crystal, symmetry, method, Bader partial charge averaged over Y sites [e], Bader partial charge averaged over Sc sites [e], Bader partial charge averaged over Ni sites [e]
Ni4 Sc5 Y1, P4/mmm, r2SCAN, 0.02, 1.31, -1.64